DFT results

When As on the Ni site (AsNi) in rhombohedral Ba3NiO4 [R-3c] (1-in-4 replacement) is calculated with HSE06, the calculated max. energy gap near EF is 0.920 eV, the calculated HOMO-LUMO gap is 0.838 eV, the total spin moment per cell is 5 μ_B and the largest on-site spin moment is 1.536 μ_B.